Q: What does GW (G₀W₀@r2SCAN) give for a Pb substitutional on Sn (PbSn) in Ruddlesden–Popper Ba3Sn2O7 (1 in 4)?
A: The computed widest gap near the Fermi level is 2.644 eV and the computed gap between filled and empty levels is 2.644 eV.